Simulation summary

KAsClF3 (P-1, No. 2) by DFT-r2SCAN => first-neighbor distance r(As–F) 1.76 Å, first-neighbor distance r(K–F) 2.74 Å, first-neighbor distance r(As–Cl) 2.84 Å
Nb5Al4 (P63/mcm, No. 193) by DFT-r2SCAN => first-neighbor distance r(Nb–Al) 2.63 Å, smallest niobium–niobium separation d_min 2.73 Å
letovicite (N3H13S2O8) by r2SCAN+rVV10 => first-neighbor distance r(N–H) 1.02 Å, first-neighbor distance r(H–O) 1.21 Å, first-neighbor distance r(S–O) 1.46 Å
Nd2Rh3Ge5 (Ibam, No. 72) by DFT-r2SCAN => first-neighbor distance r(Rh–Ge) 2.41 Å, first-neighbor distance r(Nd–Ge) 3.01 Å
IrPCl2 (P3m1, No. 156) by r2SCAN+rVV10 => first-neighbor distance r(P–Cl) 2.02 Å, first-neighbor distance r(Ir–P) 2.25 Å, first-neighbor distance r(Ir–Cl) 2.59 Å
KMgMnCl6 (C2/c, No. 15) by r2SCAN+U+rVV10 => first-neighbor distance r(Mn–Cl) 2.32 Å, first-neighbor distance r(Mg–Cl) 2.41 Å, first-neighbor distance r(K–Cl) 3.04 Å
Nb2FePdSn2 (I-42d, No. 122) by DFT-r2SCAN => first-neighbor distance r(Nb–Fe) 2.56 Å, first-neighbor distance r(Fe–Sn) 2.62 Å, first-neighbor distance r(Pd–Sn) 2.65 Å
SrMg2Pt4Ge4 (I-42m, No. 121) by DFT-r2SCAN => first-neighbor distance r(Pt–Ge) 2.38 Å, first-neighbor distance r(Mg–Pt) 2.74 Å, first-neighbor distance r(Sr–Ge) 3.26 Å